| Compound | Space group | Case | Theory | Remark | Result |
|---|---|---|---|---|---|
| B2 cobalt monosilicide | - | - | MS-B86bl | - | average DOS within approximately ±0.2 eV of the Fermi level 0.549 states/eV per atom; average band velocity magnitude at EF 2.645 10⁵ m/s; spin polarization around the Fermi energy -65.42 %; highest spin moment of any atom 0.908 Bohr magnetons |
| TaNiAl | Imma | - | PBEsol | - | average DOS within approximately ±0.2 eV of the Fermi level 0.881 states/eV per atom; Voigt–Reuss–Hill shear modulus 128.4 GPa; Young's modulus (Voigt–Reuss–Hill average) 318.0 GPa; ν_VRH 0.239; aggregate compressional wave velocity VP 5.887 km s⁻¹; polycrystalline transverse sound velocity 3.450 km s⁻¹ |
| monoclinic BaAs (barium arsenide) | C2/m | - | PBEsol | - | average DOS within approximately ±0.2 eV of the Fermi level 0.133 states/eV per atom; Voigt–Reuss–Hill shear modulus 18.47 GPa; Young's modulus (Voigt–Reuss–Hill average) 47.48 GPa; ν_VRH 0.285; aggregate compressional wave velocity VP 3.339 km s⁻¹; polycrystalline transverse sound velocity 1.830 km s⁻¹ |
| tetragonal Ta-Ti-Nb-Au compound TaTiNbAu | P4mm | - | r2SCAN | - | average DOS within approximately ±0.2 eV of the Fermi level 0.866 states/eV per atom; average band velocity magnitude at EF 3.679 10⁵ m/s |
| monoclinic InGa2BSb4 | Pm | +3% biaxial strain parallel to (001), zero out-of-plane strain | AM05 | doubtful: the average over energy may be far from the value at the Fermi level itself, and can even change the other way | average DOS within approximately ±0.2 eV of the Fermi level 0.071 states/eV per atom |
| tetragonal Lu-Pd-Ag compound LuPd2Ag | P4/mmm | same cell size and shape as ScPd2Ag | LDA (VWN) | - | average DOS within approximately ±0.2 eV of the Fermi level 0.445 states/eV per atom; average band velocity magnitude at EF 2.590 10⁵ m/s |
| V3W5 | Im-3m | on the lattice of Nb3W5 | r2SCAN | - | average DOS within approximately ±0.2 eV of the Fermi level 0.712 states/eV per atom |
| LaNiAl3 | I-4m2 | on the lattice of LaNiGa3 | LAK | - | average DOS within approximately ±0.2 eV of the Fermi level 0.494 states/eV per atom |
| cubic Li-Zr-Ir-Ni compound LiZrIrNi | F-43m | - | r2SCAN-L | - | average DOS within approximately ±0.2 eV of the Fermi level 0.362 states/eV per atom; average band velocity magnitude at EF 3.322 10⁵ m/s |
| 2H-gold | - | -0.5% [11-20] uniaxial strain | r2SCAN+D3(BJ) | - | average DOS within approximately ±0.2 eV of the Fermi level 0.276 states/eV per atom; average band velocity magnitude at EF 14.01 10⁵ m/s |
| tetragonal Pt-Cu compound PtCu4 | I4/m | - | SCAN+rVV10 | - | average DOS within approximately ±0.2 eV of the Fermi level 0.317 states/eV per atom |
| tetragonal NbSi4C5 | I-4 | - | HSE06 | - | average DOS within approximately ±0.2 eV of the Fermi level 0.280 states/eV per atom; Voigt–Reuss–Hill shear modulus 94.95 GPa; Young's modulus (Voigt–Reuss–Hill average) 248.6 GPa; elastic constant C11 285.9 GPa; elastic constant C12 188.1 GPa; elastic constant C13 168.9 GPa |
| trigonal Fe-Co-Sn compound Fe2Co3Sn | P-3m1 | same cell size and shape as Fe2Co3Ge | HSE06 | - | average DOS within approximately ±0.2 eV of the Fermi level 0.108 states/eV per atom; spin polarization around the Fermi energy 99.92 %; highest spin moment of any atom 3.323 Bohr magnetons |
| tetragonal In-Sn compound InSn | P4/mmm | - | rMS-RPBEl | - | average DOS within approximately ±0.2 eV of the Fermi level 0.503 states/eV per atom; average band velocity magnitude at EF 11.81 10⁵ m/s |
| Zr2TiAg | P4/mmm | - | r2SCAN | - | average DOS within approximately ±0.2 eV of the Fermi level 0.805 states/eV per atom; average band velocity magnitude at EF 2.459 10⁵ m/s; Voigt–Reuss–Hill shear modulus 44.76 GPa; Young's modulus (Voigt–Reuss–Hill average) 117.8 GPa; elastic constant C11 167.3 GPa; elastic constant C12 52.39 GPa |
| TaZnAl2 | I-4m2 | - | WC | - | average DOS within approximately ±0.2 eV of the Fermi level 0.348 states/eV per atom; average band velocity magnitude at EF 5.441 10⁵ m/s |
| tetragonal ScZrTe (scandium zirconium telluride) | P4/nmm | - | r2SCAN | - | average DOS within approximately ±0.2 eV of the Fermi level 0.621 states/eV per atom; direction-averaged Drude plasma frequency 3.790 eV; in-plane Drude plasma frequency 4.276 eV; c-axis Drude plasma frequency 2.555 eV; ⟨ρλ⟩ (orientational average) 16.43 10⁻¹⁶ Ω m²; product of resistivity and electron mean free path in the ab plane 13.86 10⁻¹⁶ Ω m² |
| tetragonal La-Mg-Ag compound LaMg2Ag4 | I4/mmm | - | LDA | doubtful | average DOS within approximately ±0.2 eV of the Fermi level 0.529 states/eV per atom |
| trigonal Al4N3P | P3m1 | at a pressure of 12 GPa | HSE06 | - | average DOS within approximately ±0.2 eV of the Fermi level 0.017 states/eV per atom |
| tetragonal SrZn2GaGe (strontium zinc gallium germanide) | I4mm | - | PBEsol+D3(BJ) | - | average DOS within approximately ±0.2 eV of the Fermi level 0.230 states/eV per atom |
| tetragonal Pt-Cd-Al compound Pt2CdAl | P4/mmm | same cell size and shape as Pt2CdZn | PBEsol | - | average DOS within approximately ±0.2 eV of the Fermi level 0.331 states/eV per atom; average band velocity magnitude at EF 6.840 10⁵ m/s; direction-averaged Drude plasma frequency 6.629 eV; in-plane Drude plasma frequency 6.068 eV; c-axis Drude plasma frequency 7.628 eV; ⟨ρλ⟩ (orientational average) 12.67 10⁻¹⁶ Ω m² |
| orthorhombic Ta-W-Co compound Ta3WCo2 | Fmm2 | (001)-plane biaxial strain: -0.75% | r2SCAN+rVV10 | - | average DOS within approximately ±0.2 eV of the Fermi level 0.809 states/eV per atom; E_strain 1.903 meV/atom; average in-plane stress (tensile positive) -2.701 GPa |
| tetragonal BaAg2Si2 (barium silver silicide) | I4/mmm | - | BEEF-vdW | - | average DOS within approximately ±0.2 eV of the Fermi level 0.373 states/eV per atom |
| tetragonal Rh-Au compound Rh2Au3 | I4/mmm | - | LDA | - | average DOS within approximately ±0.2 eV of the Fermi level 1.508 states/eV per atom; spin polarization around the Fermi energy -5.26 %; highest spin moment of any atom 0.191 Bohr magnetons |